* FePt4Pd, thin film exposing the (101) face, thickness t ≈ 11 Å: hybrid DFT (HSE06) electronic density of states near the Fermi level (within about 0.2 eV) 0.468 states/eV per atom, spin polarisation near the Fermi level -27.23 %, maximum spin magnetic moment on a single atom 3.719 Bohr magnetons
* Ba2CrO3F (P4/nmm): r2SCAN+rVV10 maximum spin magnetic moment on a single atom 2.450 Bohr magnetons
* Sr4Pt2Cu6PbAs7 (Cm), pair in the middle configuration: DFT-PBEsol (remark: doubtful: the cells may differ in a second way, such as a distortion that only some of them made, so their differences needn't come from the stated change) pair interaction energy E_int (negative values indicate attraction) -0.252 eV
* MgZrPdZn (F-43m): PET-OMat-S (machine-learned potential) ΔHf -0.50 eV per atom